Calculations on TiNb2TaAl8 [Cm] with PBE yield a density of states N(E) averaged over approximately E_F ± 0.4 eV of 0.436 states/eV per atom. Calculations on neutral interstitial O (Oᵢ) in TaB [Fm3̄m, No. 225] (32-atom host supercell) with PBEsol yield a density of states N(E) averaged over approximately E_F ± 0.4 eV of 0.207 states/eV per atom. With r²SCAN, we obtain for neutral interstitial C (Cᵢ) in ordered Ba₀.₇₅Ca₀.₂₅ [P6₃/mmc, No. 194] (24-atom host supercell) a density of states N(E) averaged over approximately E_F ± 0.4 eV of 1.552 states/eV per atom. Calculations on Ti5NbC3N3 [Cm] with PBEsol yield a density of states N(E) averaged over approximately E_F ± 0.4 eV of 0.325 states/eV per atom. With r²SCAN+rVV10, we obtain for β1-V₂H a density of states N(E) averaged over approximately E_F ± 0.4 eV of 0.643 states/eV per atom. With r²SCAN+rVV10, we obtain for a Cl substitutional on Te (Cl_Te) (site 3 of 4) in ordered W₀.₅Mo₀.₅Te₂ [P2₁/m, No. 11] (1 out of 16) a density of states N(E) averaged over approximately E_F ± 0.4 eV of 0.303 states/eV per atom. With PBE, we obtain for Heusler LiAg₂In a density of states N(E) averaged over approximately E_F ± 0.4 eV of 0.291 states/eV per atom. Calculations on ordered NbWS₁.₅Se₂.₅ [P3m1, No. 156] with PBE+D3(BJ) yield a density of states N(E) averaged over approximately E_F ± 0.4 eV of 0.368 states/eV per atom. Calculations on a neutral Al vacancy (V_Al) (next to 10 Al and 1 Ru) in RuCoAl₁₂ [Amm2, No. 38] (28-atom host supercell) with PBE yield a density of states N(E) averaged over approximately E_F ± 0.4 eV of 0.308 states/eV per atom. Calculations on TaNb₂C₃ [P3̄m1, No. 164] with PBE yield a density of states N(E) averaged over approximately E_F ± 0.4 eV of 0.347 states/eV per atom. Calculations on a neutral Cu vacancy (V_Cu) in Mg₃CuO₄ [Pm3̄m, No. 221] (32-atom host supercell) with PBEsol yield a density of states N(E) averaged over approximately E_F ± 0.4 eV of 0.163 states/eV per atom. With LDA, we obtain for CdFeO2 [I4122] a density of states N(E) averaged over approximately E_F ± 0.4 eV of 0.564 states/eV per atom, a near-E_F spin polarization of -65.08 % and a max. atomic spin moment m_s of 2.889 Bohr magnetons. Calculations on a neutral Si vacancy (V_Si) (site 4 of 4) in MoSi₂C₃ [P3m1, No. 156] (48-atom host supercell) with LDA yield a density of states N(E) averaged over approximately E_F ± 0.4 eV of 0.315 states/eV per atom. Calculations on Hf7ZrCN7 [P1] with r²SCAN yield a density of states N(E) averaged over approximately E_F ± 0.4 eV of 0.221 states/eV per atom. Calculations on a N substitutional on C (N_C) (site 5 of 5) in MoSi₄C₅ [P3m1, No. 156] (x_N = 5%) with AM05 yield a density of states N(E) averaged over approximately E_F ± 0.4 eV of 0.254 states/eV per atom. Calculations on a Ga substitutional on Si (Ga_Si) (site 2 of 2) in hexagonal Pd₂Si (x_Ga = 11.1%) with PBEsol yield a density of states N(E) averaged over approximately E_F ± 0.4 eV of 0.257 states/eV per atom. With r²SCAN+D3(BJ)-ATM+SOC, we obtain for Pt4Te5S3 [P3m1] a density of states N(E) averaged over approximately E_F ± 0.4 eV of 0.300 states/eV per atom. With PBEsol, we obtain for a neutral Ir vacancy (V_Ir) in LaIrSi₃ [I4mm, No. 107] (25-atom host supercell) a density of states N(E) averaged over approximately E_F ± 0.4 eV of 0.347 states/eV per atom. Calculations on neutral antisite Li on the Mg sublattice (Li_Mg) (site 7 of 7) in LiMg₁₄Sn [Amm2, No. 38] (32-atom host supercell) with r²SCAN yield a density of states N(E) averaged over approximately E_F ± 0.4 eV of 0.355 states/eV per atom. Calculations on Hf₂CN [C2/m, No. 12] with PBE yield a density of states N(E) averaged over approximately E_F ± 0.4 eV of 0.226 states/eV per atom. With r²SCAN+SOC, we obtain for a Se substitutional on N (Se_N) (site 1 of 3) in Ti₆CN₅ [P1̄, No. 2] (1 out of 10) a density of states N(E) averaged over approximately E_F ± 0.4 eV of 0.402 states/eV per atom. Calculations on Ag substituting for In in Ti2InC [P63/mmc] (25% Ag) with r²SCAN yield a density of states N(E) averaged over approximately E_F ± 0.4 eV of 0.455 states/eV per atom. With optB88-vdW, we obtain for fluorite-type CoSi₂ a density of states N(E) averaged over approximately E_F ± 0.4 eV of 0.349 states/eV per atom. Calculations on Li₂AuP [P6₃/mmc, No. 194] with r²SCAN yield a density of states N(E) averaged over approximately E_F ± 0.4 eV of 0.072 states/eV per atom.